With PET-OMAD-S (machine-learned potential), we obtain for a neutral N monovacancy (V_N) (next to 3 Al, 1 In and 2 Sc) in ordered Sc0.25In0.25Al0.5N (P2/m) (supercell size: 32 atoms, reference: pure elements) a formation enthalpy of 2.8 eV.
With GGA-PBE, we obtain for a neutral Ge monovacancy (V_Ge) in GeSi11 (P3m1) (Si-rich case, periodic cell with 48 atoms) (remark: doubtful: the reference from which the result counts may be unsound) a formation enthalpy of 3.5 eV.
Calculations on a neutral Sn-on-Si antisite defect (Sn_Si) in ordered Sn0.125Si0.375Ge0.5 (P-43m) (supercell size: 32 atoms, reference: pure elements) with PET-OMat-S (machine-learned potential) yield a formation enthalpy of 0.1 eV.
With PET-OMat-S (machine-learned potential), we obtain for a neutral Zr monovacancy (V_Zr) (site 1 of 2) in ordered Hf0.25Zr0.75O2 (Amm2) (supercell size: 24 atoms, reference: pure elements) a formation enthalpy of 16.1 eV.
Calculations on neutral interstitial O (O_i) in ordered Ge0.5Si2.5N4 (I-4) (supercell size: 28 atoms, reference: pure elements) with GGA-PBE (remark: doubtful) yield a formation enthalpy of 1.7 eV.
Calculations on a neutral O monovacancy (V_O) (site 2 of 3) in Ba3TiFe2O9 (P-3m1) (supercell size: 30 atoms, reference: pure elements) with GGA-PBEsol (remark: doubtful) yield a formation enthalpy of 2.5 eV.
Calculations on a neutral Ge monovacancy (V_Ge) (site 2 of 6) in ordered Ge0.75Si0.25 (P3m1) (Ge-rich case, periodic cell with 32 atoms) with GGA-PBE (remark: doubtful) yield a formation enthalpy of 2.0 eV.
Calculations on a neutral Al monovacancy (V_Al) (site 1 of 2) in ordered AlTa0.5Nb0.5O4 (Cm) (supercell size: 36 atoms, reference: pure elements) with GGA-PBE (remark: doubtful: it includes the strain energy of another functional's geometry) yield a formation enthalpy of 12.7 eV.
With PBE+D3(BJ), we obtain for a neutral Ga-on-Al antisite defect (Ga_Al) in ordered Ga0.5Al0.5As0.5Sb0.5 (P3m1) (supercell size: 36 atoms, reference: pure elements) (remark: doubtful: it includes the strain energy of another functional's geometry) a formation enthalpy of 0.2 eV.
Calculations on a neutral Ni monovacancy (V_Ni) (next to 2 Fe, 2 Mn, 4 Ni and 4 Pd) in MnFe2Pd3Ni6 (Pm) (supercell size: 24 atoms, reference: pure elements) with GGA-PBEsol yield a formation enthalpy of 1.6 eV.
Calculations on neutral interstitial H (H_i) in MgZn5O6 (Cm) (supercell size: 24 atoms, reference: pure elements) with PW91 (remark: doubtful: it includes the strain energy of another functional's geometry) yield a formation enthalpy of 1.4 eV.
Calculations on a neutral Ta-on-Zr antisite defect (Ta_Zr) in ZrTaC2 (P4/mmm) (supercell size: 32 atoms, reference: pure elements) with GGA-PBEsol yield a formation enthalpy of 0.5 eV.
With r2SCAN+rVV10, we obtain for a neutral Ga monovacancy (V_Ga) (site 2 of 4) in ordered Ga0.5Al0.5As0.375Sb0.625 (P1) (supercell size: 32 atoms, reference: pure elements) a formation enthalpy of 2.7 eV.
Calculations on a neutral Si vacancy in LaRu2Si2 (I4/mmm) (25-atom cell, from the pure elements) with GGA-PBEsol yield a formation enthalpy of 4.8 eV.
With GGA-PBEsol, we obtain for a neutral Ga monovacancy (V_Ga) (11-fold site) in Pt2Ga3 (P-3m1) (Pt-rich case, periodic cell with 30 atoms) a formation enthalpy of 0.5 eV.
Calculations on neutral interstitial B (B_i) in stumpflite (PtSb) (Sb-rich case, periodic cell with 32 atoms) with GGA-PBE yield a formation enthalpy of 2.4 eV.
With GGA-PBE, we obtain for a neutral Ni monovacancy (V_Ni) (next to 4 As and 8 Ni) in Ni6InAs (P4/mmm) (supercell size: 32 atoms, reference: pure elements) a formation enthalpy of 0.6 eV.
With DFT-LDA, we obtain for a neutral N monovacancy (V_N) (site 5 of 6) in InGa5N6 (P3m1) (supercell size: 36 atoms, reference: pure elements) (remark: doubtful: it includes the strain energy of another functional's geometry) a formation enthalpy of 4.1 eV.
With PW91, we obtain for a neutral Ga monovacancy (V_Ga) in ordered Ti2Ga0.5Al0.5C (P-6m2) (supercell size: 32 atoms, reference: pure elements) (remark: doubtful: it includes the strain energy of another functional's geometry) a formation enthalpy of 2.5 eV.
With SevenNet-0 (machine-learned potential), we obtain for a neutral O monovacancy (V_O) (site 2 of 4) in LaYNb2O8 (C2) (supercell size: 24 atoms, reference: pure elements) a formation enthalpy of 6.0 eV.
Calculations on a neutral Te monovacancy (V_Te) in a sheet of ordered AlTe0.5Se0.5 (supercell size: 36 atoms, reference: pure elements) with r2SCAN meta-GGA yield a formation enthalpy of 2.4 eV.
Calculations on a neutral native Ta interstitial (Ta_i) in ordered Ta0.5Nb0.5P (Cm) (supercell size: 24 atoms, reference: pure elements) with PET-MAD-S 1.6+D3(BJ) (machine-learned potential) yield a formation enthalpy of 6.2 eV.
Calculations on a neutral Sr monovacancy (V_Sr) in SrAg2 (Imma) (Sr-rich case, periodic cell with 24 atoms) with r2SCAN meta-GGA (remark: doubtful: it includes the strain energy of another functional's geometry) yield a formation enthalpy of 2.2 eV.
Calculations on a neutral P-on-As antisite defect (P_As) in ordered In0.5Al0.5P0.75As0.25 (Pm) (supercell size: 32 atoms, reference: pure elements) with SevenNet-l3i5 (machine-learned potential) yield a formation enthalpy of -0.2 eV.